Computed values

## Be7Cu5Ni in R3m
r2SCAN meta-GGA results
modulus of elasticity in shear: 92 GPa
elastic modulus (E): 231 GPa

## alpha-vanadyl sulfate in P4/n
r2SCAN+U results
modulus of elasticity in shear: 48 GPa
elastic modulus (E): 112 GPa